At the DD-PBE0 on HSE06 geometries level, a technetium-on-silicon substitution (Tc(Si)) in 4H-SiC [P6₃mc, no. 186] (4H polytype, charge +1, spin 1, on the quasi-cubic site of Si, about C3v symmetry, nucleus: Tc with 4 C at 1.97 to 1.99 Å, part of the defect and with the most spin) (remark: not checked against measurements) shows a quadrupole coupling constant CQ of ⁹⁹Tc of -6.69 MHz.
According to r2SCAN on HSE06 geometries, Tc at the Ga position in GaP (gallium phosphide) (charge -1, spin 1/2, about C3v symmetry, nucleus: Tc with 4 P at 2.29 to 2.33 Å, part of the defect and with the most spin) (remark: not checked against measurements) has a quadrupole coupling constant CQ of ⁹⁹Tc of 40.2 MHz.